First-principles data

CaAu$_2$Al$_2$ (I4/mmm) by r²SCAN → field gradient Vzz (Ca) 1.93 ×10²¹ V/m², field gradient's asymmetry (Ca) 0.00, quadrupole coupling size (Ca) 1.90 MHz, highest NQR line (Ca) 0.407 MHz, field gradient Vzz (Al) -0.46 ×10²¹ V/m², field gradient's asymmetry (Al) 0.00